[HSE06@PBE] Mo2S3Se, two-dimensional (2D) nanosheet, +1% in-plane biaxial strain (remark: doubtful): CBM depth below vacuum = 3.95 eV